DFT results

r2SCAN+rVV10 predicts that orthorhombic strontium zirconate (101) on a c-BN (100) substrate has a work of interfacial separation of 2.87 J/m², a shortest nearest-neighbour distance across the interface of 1.39 Å and an interfacial dipole energy of -1.38 eV.
r2SCAN+rVV10 gives the arsenic (01-12)–ML zirconium diselenide interface a rigid work of separation of 0.329 J/m², an interface distance d of 3.29 Å, a contact work function of 4.60 eV and a vacuum level (VL) shift due to the added sheet of 0.572 eV.
r2SCAN+rVV10 predicts that Sb2Te (0001) on a calcium manganite (010) substrate has a shortest nearest-neighbour distance across the interface of 1.97 Å and an interfacial dipole energy of -1.73 eV.
r2SCAN+rVV10 with HSE06 band edges predicts that the BaZrN2 (001)/cadmium telluride (100) heterojunction has a VBM of BaZrN2 relative to CdTe of 0.277 eV and a CBM of BaZrN2 relative to CdTe of 0.969 eV.